| Compound | Space group | System | Method | Remark | Defect formation energy [eV] |
|---|---|---|---|---|---|
| SiGe | Pmma | neutral Si-on-Ge antisite (Si_Ge), in the silicon-rich limit, using a cell of 32 atoms | PBEsol | - | 0.0 |
| antifluorite Mg2Sn | Fm-3m | neutral vacancy on the Mg sublattice (V_Mg), in the tin-rich limit, using a cell of 24 atoms | PET-OMat-S (machine-learned potential) | - | 0.8 |
| Hf2IrAgSn2 | R3m | neutral interstitial Hf (Hf_i), 24-atom supercell, referenced to the pure elements | PW91 | doubtful: it includes the strain energy of another functional's geometry | 2.9 |
| Mo2SSe2Te | P3m1 | neutral vacancy on the Se sublattice (V_Se) (site 1 of 2), 24-atom supercell, referenced to the pure elements | PBEsol | doubtful: it includes the strain energy of another functional's geometry | 3.1 |
| K2Sb2ZrS6 | P-3 | neutral interstitial Sb (Sb_i), 33-atom supercell, referenced to the pure elements | PBEsol | doubtful | 2.2 |
| KLaTi2O6 | P4/mmm | neutral vacancy on the La sublattice (V_La), 40-atom supercell, referenced to the pure elements | MACE-MPA-0 (machine-learned potential) | - | 12.2 |
| Ti2CuAl | Pmmm | neutral vacancy on the Cu sublattice (V_Cu), 32-atom supercell, referenced to the pure elements | PBEsol | - | 2.1 |
| MgO | Fm-3m | neutral H in an interstitial position (H_i), in the oxygen-rich limit, using a cell of 32 atoms | AM05 | doubtful: it includes the strain energy of another functional's geometry | 3.8 |